First-principles data

DFT (r2SCAN) gives a Pt2B(120) slab (Pnnm) a WF of 5.42 eV. DFT (r2SCAN) predicts that a Ru5ZnAl7(010) slab (Cmmm) has a WF of 3.02 eV. DFT (r2SCAN) predicts that a PdPtHg2(151) slab (Cmcm) has a WF of 4.62 eV. DFT (r2SCAN) gives a Ta2TeSe2(10-1) slab (P21/m) a WF of 4.49 eV. DFT (r2SCAN) predicts that a Ni5Zn6Ga2(100) slab (I-43m) (no spin) has a WF of 4.56 eV. r²SCAN+rVV10 gives a MgIn3As3Te(001) slab (C2/m) a WF of 6.63 eV. DFT (r2SCAN) gives a TiRhSi(112) slab (Pnma) a WF of 4.52 eV. DFT (r2SCAN) predicts that the (0001) surface of KZr3O2N2 (R-3m) has a WF of 2.76 eV. DFT (r2SCAN) gives a Zr2Ge3(111) slab (Pmmn) a WF of 4.19 eV. DFT (r2SCAN) predicts that a LuNiSn(101) slab (Pnma) (no spin) has a WF of 3.48 eV. DFT (r2SCAN) gives a NiRh3(221) slab (Pm-3m) a WF of 4.74 eV. DFT (r2SCAN) gives a Fe4Co3(10-17) slab (R-3m) a WF of 4.86 eV. DFT (PBEsol) predicts that the (041) surface of TaB (tantalum monoboride) (Cmcm) has a WF of 4.65 eV. Experimentally, TaB (Cmcm) has a work function of 2.89 eV. DFT (r2SCAN) gives a TaNi2Ru(110) slab (Cmcm) a WF of 4.84 eV. DFT (r2SCAN) gives a V2Re(01-11) slab (P-3m1) a WF of 4.06 eV. DFT (r2SCAN) predicts that the (001) surface of BaLaPd4Si4 (P4/mmm) has a WF of 1.39 eV.